Computed values

optB88-vdW//rev-vdW-DF2 gives the reaction Ru(Me-amd)2(CO)* → Ru(Me-amd)(CO)* + Me-amd* on Ru(10-11) (Me-amd: N,N'-dimethylacetamidinate) (remark: the same calculation in rev-vdW-DF2 missed its lab check) an activation barrier from the adsorbed reactant of 0.55 eV.
rev-vdW-DF2 gives the band of the O-H stretch of OH bonded to Hf (one mode per cell) at the reacting site after the step O-HfCl3* + H2O → O-HfCl2(OH)* + HCl (earlier: HfCl4 binds at O-H and loses Cl as HCl) on OH-terminated α-Al2O3(0001) with 15.3 bridging OH nm⁻² (supercell cross-section 1.4 nm²) (remark: not checked against measurements; the product may have lower forms) an infrared intensity (per cell, field normal to the surface) of 40 km/mol.
r²SCAN ΔSCF on r²SCAN+rVV10 geometries gives a Si atom (in C6H16NSi; bonded to 2 H and N, and to O of the surface) of reacted SiH3(NiPr2) (split into C6H16NSi (on O) and H (on Si)) on amorphous SiO2 with 4.1 OH per nm² (coverage 0.69 per nm²) (remark: its lab check passed, but had no case like this; one small patch, and a learned potential made the glass; the surface is metastable, as it has a lower form; other products may be lower) a core-level Si 2p3/2 binding energy (from the vacuum level of the adsorbate-free surface, calibrated to one measured line) of 107.51 eV, a core-level Si 2p3/2 binding-energy shift (relative to the substrate's own line) of -1.35 eV, an initial-state part of the Si 2p3/2 shift (relative to the substrate's own line) of -1.15 eV and a final-state (screening) part of the Si 2p3/2 shift (relative to the substrate's own line) of -0.20 eV.
RPBE predicts that a regular Hf-O bond near the interface of HfO2/nitrided SiO2 on Si(001) (1.1 Å into the amorphous SiO2 from interface 2, the first interface of SiO2 with HfO2, total charge 0, reaction: Hf-O + H2O → Hf-OH + H-O) (remark: one path at one site in one model; the end is hardly a minimum; not checked against measurements) has a reaction energy (final less initial state) of 2.39 eV.
r²SCAN+rVV10 predicts that a near-interface Si dangling-bond defect (two Ge neighbors, one Si neighbor) in HfO2/SiO2/strained Si0.75Ge0.25(001) (lattice-matched in plane to Si) (0.6 Å into the Si0.75Ge0.25 from interface 4, the lower (001) face of Si0.75Ge0.25 against SiO2, total charge 0, reaction: Si-H + HF → Si-F + H2) (remark: one path at one site in one model; the products have a lower arrangement; not checked against measurements) has an energy of the final state relative to the neutral passivated site alone and HF in the gas of -0.57 eV.
r²SCAN+rVV10 predicts that a surface Ni atom (bonded to 6 Al and 4 Ni, and to I of the adsorbate; 0.1 Å below the adsorbate-free surface's top heavy atom; one of 2 alike) beside intact adsorbed SiH2I2 on bare NiAl(110) (coverage 1.08 per nm²) (remark: partly dissociated, with a bond stretched by over 18%) has a shortest bond length Ni-Al of 2.41 Å, a longest bond length Ni-Al of 2.55 Å, a shortest bond length Ni-Ni of 2.81 Å, a longest bond length Ni-Ni of 2.95 Å and a bond length Ni-I (to the adsorbate) of 2.64 Å.
DFT-PBEsol predicts that Ca3Pd (Pnma) (r2SCAN structure, axes c < a < b) has a ballistic conductance per area (across the (111) plane) of 0.258 ×10¹⁵ S/m².
DFT-r2SCAN predicts that B1-phase AlN with Er occupying 33.3% of cation sites (no applied stress, one SQS realization with cell contents Al32Er16N48) (remark: the same calculation in HSE06 missed its lab check; 4f levels left out) has a theoretical band gap (counting any defect levels) of 2.2 eV.
ωB97M-V/C-PCM//B3LYP-D4 predicts that the aqueous cleavage of the Si-N bond of SiF3-N(SiH3)2 (a cluster model of silicon nitride) by NH2OH (by its O) (3 further explicit waters, etchant at 1 mol/L, associative path) (remark: this method missed its lab check; ωB97M-V's Si-N barriers are far below those from measured etch rates) has a Gibbs energy barrier at 25 °C (largest rise from the reactants or any minimum reached first) of 57.8 kJ/mol and a log10 of the Eyring rate per bond in s⁻¹ (25 °C, 1 mol/L of etchant) of 2.7.
r²SCAN ΔSCF gives Ti on B's site in BN (F-43m) (charge +1, atom: B with 4 N at 1.53 to 1.57 Å, 2.6 Å from the defect) (remark: such values missed their lab check, which had only other elements) a core-level B 1s binding-energy shift (relative to the perfect crystal) of 0.80 eV, an initial-state part of the B 1s shift (relative to the perfect crystal) of 0.83 eV and a final-state (screening) part of the B 1s shift (relative to the perfect crystal) of -0.03 eV.
PBE0-D3(BJ) gives gaseous CaF2 a dipole moment of 4.15 D, a HOMO energy of -8.97 eV, a theoretical HOMO-LUMO gap of 7.29 eV, a zero-point energy of 7.1 kJ/mol, a standard entropy at 298 K of 274 J/(mol K) and a harmonic wavenumber of the strongest infrared band of 592 cm-1.
ωB97M-V/SMD//B3LYP-D4 predicts that the scission of the Si-N bond of Si(NHSiH3)3-NH2 (a Si3N4 model cluster) by H2PO4⁻ in aqueous solution (3 added explicit waters, c(etchant) = 1 mol/L, along the associative path) (remark: this method missed its lab check; ωB97M-V's Si-N barriers are far below those from measured etch rates) has a Gibbs energy barrier at 25 °C (largest rise from the reactants or any minimum reached first) of 36.9 kJ/mol, a log10 of the Eyring rate per bond in s⁻¹ (25 °C, 1 mol/L of etchant) of 6.3 and a log10 of the second-order Eyring rate constant per bond in L mol⁻¹ s⁻¹ (25 °C, dilute limit) of 6.3.
r²SCAN+rVV10 gives a surface N atom (bonded to 2 H and 2 Si; donating an H bond to N, donating an H bond to O; 2.1 Å below the adsorbate-free surface's top heavy atom) beside reacted hexafluoroacetylacetone (enol) (split into C5HF6O2 (with no bond to the surface) and H (on N)) on amorphous Si2N2O with 1.7 NH2, 3.4 OH and 3.4 NH per nm² (areal coverage of 0.85 per square nanometer) (remark: one small patch, and a learned potential made the glass; the surface is metastable, as it has a lower form; other products may be lower) a shortest bond length N-H of 1.03 Å, a longest bond length N-H of 1.07 Å, a shortest bond length N-Si of 1.78 Å, a longest bond length N-Si of 1.79 Å, a hydrogen-bond length from H to its acceptor (donated to N) of 2.13 Å and a hydrogen-bond length from H to its acceptor (donated to O) of 1.60 Å.
r²SCAN+rVV10 predicts that Sc in place of Ga paired with a vacancy of N at the 180° domain wall on (10-10) in wurtzite GaN (the zigzag inversion boundary IDB*, charge +1, defect at (0.333, 0.667, 0) and (-0.333, 0.333, 0) of the non-polar parent's cell, one defect per 99 Å² of wall) has a shortest bond of Sc (at its best place at the wall) of 2.01 Å, a Bader charge of Sc (at its best place at the wall) of 1.83 e, a shortest bond of Sc (in its preferred domain) of 2.02 Å and a Bader charge of Sc (in its preferred domain) of 1.83 e.
ωB97M-V//ωB97X-D3(BJ) gives the gas-phase dissociative ionization e⁻ + BH(OMe)2 → B(OMe)2 + H⁺ + 2 e⁻ (remark: not checked against measurements) a thermochemical threshold energy at 0 K of 18.06 eV.
B2GP-PLYP-D3(BJ)//ωB97X-D3(BJ) predicts that the gas-phase dissociative electron attachment e⁻ + GeCl2(NMe2)2 → GeCl2(NMe2) + NMe2⁻ (remark: not checked against measurements) has a thermochemical threshold energy at 0 K of 2.60 eV.
HSE06 (partly with r²SCAN force constants) + T-matrix and Boltzmann transport gives a Zn-on-Si substitution in zinc blende Ge0.5Si0.5 (ordered host, defect in charge state -2, excluding free-carrier scattering) (remark: the same calculation in r2SCAN missed its lab check on dopants that give free carriers; the real, disordered material conducts heat much less well) a lattice thermal conductivity at 300 K (1e17 defects/cm³) of 132 W/(m K), a lattice thermal conductivity at 300 K (1e18 defects/cm³) of 128 W/(m K), a lattice thermal conductivity at 300 K (1e19 defects/cm³) of 106 W/(m K), a lattice thermal conductivity at 300 K (1e20 defects/cm³) of 59.7 W/(m K) and a lattice thermal conductivity at 300 K (1e21 defects/cm³) of 24.3 W/(m K).
r²SCAN+rVV10 predicts that a C atom (in C6H18HfN3; bonded to 3 H and N; one of 6 alike) of the adsorbed product of the step N-H* + Hf(NMe2)4 → N-Hf(NMe2)3* + HNMe2 on aminated (001) surface of monoclinic HfO2 with 3.8 bridging NH2 and 3.8 bridging OH groups per nm² (areal coverage of 0.95 per square nanometer) (remark: the surface is metastable, as it has a lower form; the product may have lower forms) has a shortest bond length C-H of 1.09 Å, a longest bond length C-H of 1.11 Å, a bond length C-N of 1.44 Å and a height above the adsorbate-free surface's top heavy atom of 1.9 Å.
RPBE + Boltzmann transport with electron-phonon scattering gives delta-AuSn (P63/mmc) (remark: the same calculation in r2SCAN missed its lab check on Hall coefficients for a constant mean free path) an ordinary weak-field Hall coefficient at 295 K (negative if electron-like) (field along a) of -1.45 ×10⁻¹⁰ m³/C, an ordinary weak-field Hall coefficient at 295 K (negative if electron-like) (field along c) of -1.56 ×10⁻¹⁰ m³/C, an ordinary weak-field Hall coefficient at 295 K (negative if electron-like) (averaged over directions) of -1.49 ×10⁻¹⁰ m³/C and a phonon-limited Hall mobility at 295 K (from the means over directions) of 11 cm²/(V s).
RPBE predicts that Nb on Si's site paired with one Si vacancy in NbSi2 (P6222) (remark: the same calculation in r2SCAN missed its lab check on diffusion in compounds) has a migration barrier (along c) of 1.62 eV and an activation energy of diffusion, formation plus migration (along c, stoichiometric crystal at 300 °C) of 5.64 eV.
harmonic transition-state theory on rev-vdW-DF2 predicts that SiH* dissociation into H* and Si* on O-covered Mo(110) (10.7 O atoms nm⁻²) (cell cross-section 1.12 nm^2) (remark: this method missed its lab check on clean surfaces' barriers; the layer rearranges into a lower form than its reference; the layer has a lower arrangement that the search missed; the barrier may be far too high, as the path may not begin at the reactant's lowest pose; the layer rearranges into a higher form than its reference, and a lower one may exist; the saddle is mainly another motion than the bond's breaking) has a log10 of the backward rate constant in s⁻¹ (300 °C, per site at unit coverages) of 9.6.
DFT-PBEsol predicts that a Cu monomer on Al(110) (remark: the same calculation in r2SCAN+rVV10 missed its lab check on metal adatoms; the adatom is metastable, as it's lower once it enters or rearranges the surface) has an adsorption energy from the free atom (negative if bound) of -4.066 eV.
ωB97X-D3(BJ) predicts that gaseous Mo(tBu)F5⁺ (doublet, in loosely held pieces, cation of: (tert-butyl)pentafluoromolybdenum) has a Hirshfeld charge on the Mo atom of 1.11 e, a least positive Hirshfeld charge on one F atom of -0.24 e, a most positive Hirshfeld charge on one F atom of -0.15 e, a Hirshfeld spin population on the Mo atom of 0.79, a lowest Hirshfeld spin population on one F atom of 0.01 and a highest Hirshfeld spin population on one F atom of 0.06.
DFT-HSE06 predicts that 1H-CaAlSi (P-6m2) (r2SCAN structure) has a ballistic conductance per area (across the (0001) plane) of 0.299 ×10¹⁵ S/m², a ballistic conductance per area (across the (10-10) plane) of 0.421 ×10¹⁵ S/m², a ballistic conductance per area (across the (11-20) plane) of 0.417 ×10¹⁵ S/m² and a ballistic conductance per area (across the (10-11) plane) of 0.394 ×10¹⁵ S/m².
HSE06 (relaxed in HSE06) + transition-state theory with r²SCAN prefactors predicts that oxygen vacancy (V_O) in amorphous gallium zinc oxide with Ga:Zn = 1:2 (realization no. 5 of the 156-atom cell) (remark: a learned potential made the glass; not checked against measurements) has an activation energy of the defect's diffusivity (charge +2, 100 to 400 °C) of 1.62 eV and a log10 of the diffusivity's Arrhenius prefactor in cm²/s (charge +2, 100 to 400 °C) of 0.4.
DFT-r2SCAN predicts that Ti on Al's site in Ru2Al3 (I4/mmm) (the 4e Al site) has a relaxation volume (245-site supercell) of 2.9 Å³, a distance from the defect atom to the nearest Ru atom of 2.51 Å and a Bader charge of the Ti defect atom of 1.37 e.
rev-vdW-DF2 gives an ordered monolayer of the thiol C4H10S (R-SH → RS* + ½ H2, R = butyl) on bare Co(0001) (4.76 molecules per nm², 1 per cell) (remark: this kind of calculation missed its lab check) a monolayer thickness (from the uncoated surface's top atom to the molecules', not counting H) of 5.9 Å.
DD-PBE0 on HSE06 geometries gives the Ti-vacancy pair (Ti(Si)–Vac(C)) in 4H-SiC (P6_3mc) (4H polytype, charge -1, spin 1/2, on the hexagonal site of C and the quasi-cubic site of Si, about Cs symmetry, nucleus: Ti with 3 C at 2.07 to 2.19 Å and 1 Si at 2.63 Å, part of the defect and with the most spin) a net spin on the atom (in its Voronoi cell) of 0.308 electrons.
LAK ΔSCF on r²SCAN geometries predicts that a Zn atom (neighbours O at 1.92, 1.92, 1.92 and 2.27 Å; nearest metal Ga at 3.09 Å; 2.8 Å from the defect) at interstitial H (charge +1; as a hydroxyl; nearest metals In at 2.6 Å, In at 2.6 Å, Zn at 2.8 Å, Ga at 3.0 Å and Ga at 3.0 Å) in InGaZnO4 in a low-density amorphous state at 5.53 g/cm³ (remark: not checked against measurements; a learned potential made the glass; without the cell's charged background, about 0.2 eV higher per unit of positive charge) has a core-level Zn 2p binding-energy shift (relative to its element's mean in the defect-free film) of 0.41 eV.
HSE06 on r²SCAN+rVV10 geometries predicts that antipolar orthorhombic (Pbca) ZrO2 with Y on 6.25% of the cation sites, compensating vacancies on 1.56% of the O sites and uncompensated vacancies on 3.12% of the O sites (stress-free, one quasi-random Zr30Y2O61 cell) (remark: not checked against measurements) has a theoretical band gap (counting any defect levels) of 1.9 eV.
r²SCAN+rVV10 predicts that the reaction Si-N + H2S → Si-SH + H-N of one molecule with one Si-N bond in glassy Si3N4 (for one representative 1.65 Å Si–N bond, attacked Si coordinated by 4 N, leaving N by 2 Si, Si–N–Si angle 129°) (remark: barely checked against measurements; a learned potential made the glass; other bonds change too; probably about 0.2 eV too low, to judge by coupled cluster on molecules; the highest of 2 saddles; the attacked bond doesn't fully break; the search may have missed a lower form) has a transition-state energy (relative to the free gas and the empty glass) of 4.73 eV and an activation barrier (from the molecule's lowest state beside the bond) of 0.72 eV.
DFT-PBEsol gives a free-standing 2.26 nm thick (111) film of Pt (Fm-3m) (10 atomic layers, 300 K, current along [10-1]) (remark: not checked against measurements) a ballistic conductance per width (Fermi level shifted by -0.2 eV) of 54.0 G₀/nm, a ballistic conductance per width (Fermi level shifted by -0.1 eV) of 56.4 G₀/nm, a ballistic conductance per width (Fermi level shifted by +0.1 eV) of 46.6 G₀/nm and a ballistic conductance per width (Fermi level shifted by +0.2 eV) of 39.7 G₀/nm.